First-principles data

Boltzmann equation in PET-MAD, on a structure that the potential relaxed and DFT didn't gives Ag1 Ba2 Ca1 Hf3 O12 Ta1 [P1, triclinic] (temperature: 300) a four-phonon scattering rate normalized to the total rate for heat-carrying phonons at room temperature (BTE with MLP force constants) of 8.7 %, a mean free path above which phonons carry half of the heat at room temperature (Boltzmann transport, machine-learned potential) of 1.4 nm, a κ_lat (a axis, 300 K, MLIP-BTE) of 1.76 W/m-K, a lattice thermal conductivity along the b axis at room temperature from the Boltzmann transport equation with a machine-learning potential of 1.78 W/m-K and a lattice thermal conductivity κL in the c direction at room temperature from the phonon BTE with a machine learning interatomic potential of 1.74 W/m-K.
Boltzmann equation in PET-OMat, on a structure that the potential relaxed and DFT didn't gives Na2 Ni1 O4 Pb1 [C2/m, monoclinic] (temperature: 300) a four-phonon scattering rate normalized to the total rate for heat-carrying phonons at room temperature (BTE with MLP force constants) of 3.6 %, a mean free path above which phonons carry half of the heat at room temperature (Boltzmann transport, machine-learned potential) of 35.4 nm, a κ_lat (a axis, 300 K, MLIP-BTE) of 2.84 W/m-K, a lattice thermal conductivity along the b axis at room temperature from the Boltzmann transport equation with a machine-learning potential of 2.79 W/m-K and a lattice thermal conductivity κL in the c direction at room temperature from the phonon BTE with a machine learning interatomic potential of 3.06 W/m-K.